With optB88-vdW//r2SCAN+rVV10, we obtain for the reaction Zr(NMe2)4 → C8H23N4Zr* + H* (by C-H scission, on the surface's metal atoms; Zr(NMe2)4 = tetrakis(dimethylamido)zirconium) at a full inhibitor layer of acetic acid (bound by AcOH → C2H3O2* + ½ H2; 5.6 per nm²) on bare TiN(100) surface (1.78 nm² surface unit cell) (remark: not checked against measurements; from a constrained structure, not a true saddle) a transition-state energy relative to the separated reactants of 2.34 eV and a ΔETS, inhibited minus uninhibited surface, each at its best site of 4.33 eV.
Calculations on the gas-phase DEA channel Co(CO)(NO)(PH3) + e⁻ → Co(CO)(PH3)⁻ + NO with CCSD(T)//ωB97X-D3(BJ) (remark: not checked against measurements; some of this molecule's thresholds have a large triples correction; a ground state's spin is unsure; a structure keeps a stray imaginary mode) yield a 0 K thermochemical limit for the reaction of 1.85 eV.
With RPBE on rescaled r2SCAN geometries, we obtain for an isolated [10-10] nanowire with a diameter of 0.86 nm, made of ruthenium (space group P63/mmc) (20 atoms/cell, 300 K, I ∥ wire axis) (remark: not checked against measurements; functionals differ widely on its moments) a conductance in the ballistic limit of 6.03 G₀, a Sharvin conductance per unit area of 0.793 ×10¹⁵ S/m², a per-area ballistic conductance ratio (G/A)/(G/A)_bulk of 0.574, a CRTA conductivity divided by the bulk value at identical τ of 0.170 and a relative contribution of the majority spin channel to the total ballistic conductance of 53 %.
Calculations on Ru at an interstitial site (Ru(i)) in monoclinic hafnium oxide with r²SCAN yield a ruthenium Bader net charge at a total defect charge of +5 of 1.86 e, a ruthenium Bader net charge at a total defect charge of +4 of 1.70 e, a ruthenium Bader net charge at a total defect charge of +3 of 1.37 e, a ruthenium Bader net charge at a total defect charge of +2 of 1.01 e, a ruthenium Bader net charge at a total defect charge of +1 of 0.63 e and a ruthenium Bader net charge at a total defect charge of 0 of 0.24 e.
Calculations on a Ga atom (bonded to 4 O at 1.86 to 1.87 Å) in amorphous Ga-Zn oxide (Ga:Zn = 1:1) (defect-free, quenched sample 2) with LAK on r2SCAN geometries (remark: such values missed their lab check; a learned potential made the glass) yield a ⁷¹Ga quadrupolar coupling constant C_Q of -8.0 MHz.
With r²SCAN, we obtain for an O atom (bonded to 2 In, 1 Ga and 1 Zn; 3.48 Å from the defect) at an O vacancy holding one H (charge +1; as H on metal; the missing O was bonded to 2 Ga and 1 Zn; nearest metals Ga at 1.8 Å, Ga at 2.0 Å, Zn at 2.7 Å, Zn at 2.9 Å and Zn at 3.2 Å) in InGaZnO4 quenched into the amorphous state at 3 K ps⁻¹ (remark: not checked against measurements; a learned potential made the glass; without the cell's charged background, about 0.2 eV higher per unit of positive charge; with the core hole its sign may differ) an initial-state O 1s core-level shift (CLS) from the mean O binding energy in the defect-free film of 0.34 eV and a ΔEB(O 1s, initial state) with respect to the same site in the defect-free cell of -0.14 eV.
With ωB97M-V/C-PCM//B3LYP-D4, we obtain for attack by HF(aq) on the SiON model cluster Si(OSiH3)2(OH)-NHSiH3 with rupture of the Si–N bond (associative attack at 1 molar etchant, with 3 more water molecules included explicitly) (remark: this method missed its lab check; ωB97M-V's Si-N barriers are far below those from measured etch rates) an overall free-energy barrier ΔG‡ (25 °C, largest climb from the reactants or any earlier minimum) of 61.0 kJ/mol and a log10 of the Eyring rate constant per bond (s⁻¹) at 25 °C and 1 M etchant of 2.1.
Calculations on N on S's site in zinc-blende ZnS (space group F-43m) (in its lowest form at each charge) with HSE06 (remark: not checked against measurements) yield a formation energy relative to the unstrained crystal at -1.5% hydrostatic volume strain, defect charge 0 of -60 meV, a formation energy relative to the unstrained crystal at +1.5% hydrostatic volume strain, defect charge 0 of 51 meV, a ΔEf at -2% biaxial strain in the (001) plane, lowest-energy defect orientation, q = 0 of -75 meV, a ΔEf at +2% biaxial strain in the (001) plane, lowest-energy defect orientation, q = 0 of 49 meV, an E_form(ε = -1%) − E_form(ε = 0), uniaxial σ ∥ [110], q = 0, lowest-energy orientation of -25 meV and an E_form(ε = +1%) − E_form(ε = 0), uniaxial σ ∥ [110], q = 0, lowest-energy orientation of 2 meV.
Calculations on the initial uptake of HfI4 with no inhibitor on clean Cu(111) vs. hydroxylated m-ZrO2(-111) with 4.5 bridging OH/nm² (precursor pressure of 10 Pa) with transition-state theory on r2SCAN+rVV10 (no better than guessing on published processes) (remark: this method missed its lab check on sticking probabilities; first steps on ideal surfaces, not a film's selectivity; this approach missed its lab check on selectivity; uptake on Cu(111) may be too high; uptake on ZrO2 may be too high) yield a decadic logarithm of the uptake rate ratio r(Cu(111))/r(ZrO2) at 150 °C of 0.0, a decadic logarithm of the uptake rate ratio r(Cu(111))/r(ZrO2) at 250 °C of 0.0 and a decadic logarithm of the uptake rate ratio r(Cu(111))/r(ZrO2) at 350 °C of 0.0.
With rev-vdW-DF2, we obtain for Pt(CH3)(CO)2* → Pt(CO)2* + CH3* over the Si-terminated (011) facet of PtSi (b < a < c) (remark: this method puts whole depositions too far uphill) a ΔEr (each adsorbed species calculated separately) of -1.66 eV.
Calculations on an In atom (neighbours O at 2.11, 2.14, 2.20, 2.20 and 2.23 Å; H at 1.90 Å; nearest metal In at 3.11 Å; 1.9 Å from the defect) at interstitial H (charge -1; as H on metal; nearest metals In at 1.9 Å, In at 2.0 Å, In at 2.8 Å, In at 2.8 Å and In at 3.3 Å) in amorphous-phase In2O3 with HSE06 on r2SCAN geometries (remark: such values missed their lab check, which had only other elements; a learned potential made the glass; usually not the lowest form at this charge) yield a ¹¹⁵In nuclear quadrupole coupling constant (C_Q) of 80 MHz and an electric field gradient asymmetry parameter of 0.69.
Calculations on the post-reaction complex of the gas-phase protolysis Pt(CH2CHCH2)2 + N2H4 → Pt(CH2CHCH2)(NH2NH) + CH3CHCH2 (singlet state) with ωB97X-D3(BJ) yield an interatomic distance R(Pt-C) for the bond cleaved during the reaction of 2.18 Å, a Pt-C MBO (bond broken on reaction) of 1.14, an interatomic distance R(H-N) for the bond cleaved during the reaction of 3.60 Å, a H-N MBO (bond broken on reaction) of 0.00, a platinum–nitrogen distance for the bond that the reaction forms of 2.00 Å and a Mayer bond index of the Pt-N bond that the reaction creates of 0.77.
Calculations on the reaction O-H* + Mo(NMe2)4 → O-Mo(NMe2)3* + HNMe2 (Mo(NMe2)4 = tetrakis(dimethylamido)molybdenum) at a full inhibitor layer of acetylacetone (enol) (bound by Hacac + OH* → C5H7O2* + H2O; 3.6 per nm²), less one molecule per cell, on amorphous Al2O3 with 7.2 OH per nm² (1.11 nm² cell, gas at 10 Pa) with transition-state theory on optB88-vdW//r2SCAN+rVV10 (remark: not checked against measurements; one patch of a glass that a learned potential made; the slab has a lower form; with estimated vibrations) yield a kB T² d ln k/dT for the reaction from the adsorbed state at 250 °C of 2.17 eV, a base-10 logarithm of the unimolecular rate constant from the adsorbed state in s⁻¹ at 250 °C of -11.5, a log10(k_−1/s⁻¹) for the reverse step at 250 °C of 9.6 and a log10 of the reaction probability at 250 °C of -21.2.
With r²SCAN, we obtain for a Zn atom (bonded to 4 O at 1.97 to 2.14 Å) in amorphous In-Ga-Zn oxide (In:Ga:Zn = 1:3:2) (defect-free, quenched sample 5) (remark: such values missed their lab check; a learned potential made the glass) a nuclear quadrupole coupling constant C_Q of ⁶⁷Zn of -18.2 MHz and an electric field gradient asymmetry parameter of 0.66.
Calculations on wz-GaN:Ca,Zr with 12.5% Ca and 12.5% Zr as percentages of all cation sites (zero pressure, one Ga36Ca6Zr6N48 SQS, single-domain state) with r2SCAN+rVV10 (remark: this method missed its lab check) yield a piezoelectric charge constant d33 of 9.6 pm/V, a piezoelectric charge constant d31 of -3.9 pm/V, a piezoelectric charge constant d15 of -3.9 pm/V and a thin-film piezoelectric coefficient d33,f along c, substrate-clamped of 5.96 pm/V.
Calculations on the dissociation step *CH3NCH → *CH3N + *CH on the (110) facet of CoAl terminated by both Al and Co with harmonic transition-state theory on optB88-vdW//rev-vdW-DF2 (remark: the same calculation in rev-vdW-DF2 missed its lab check on barriers) yield a log10(k1/s⁻¹), forward step, T = 200 °C of 2.4, a log10(k1/s⁻¹), forward step, T = 300 °C of 4.3, a log10(k1/s⁻¹), forward step, T = 400 °C of 5.7 and a base-10 logarithm of the per-site reverse rate constant in s⁻¹ at 300 °C and unit coverages of 1.9.